DFT results

pyrochlore lutetium digermanate was studied in DFT-HSE06, where its energy of formation equals -2.68 eV/atom.
Hf2Zr5B4N4 (R-3m) was studied in DFT-r2SCAN, where its energy of formation equals -1.45 eV/atom.
Within DFT-r2SCAN, HfRu(CN)6 (Fm-3m) is found to have an energy of formation of -0.18 eV/atom.
Tl3Hf4Zr2N4 (P63/mmc) was studied in DFT-r2SCAN, where its energy of formation equals -1.14 eV/atom.
trigonal CdSe3I2 (P-3) was studied in DFT-r2SCAN, where its energy of formation equals -0.33 eV/atom.
Bi3SbSe4S4 (Cm) was studied in vdW-DF-cx, where its energy of formation equals -0.30 eV/atom.
Within r²SCAN+rVV10, orthorhombic Pd5InAl2 (Pbam) is found to have an energy of formation of -0.70 eV/atom.
hexagonal Cu2ZnS3 (P63/mmc) was studied in r²SCAN+rVV10, where its energy of formation equals -0.32 eV/atom.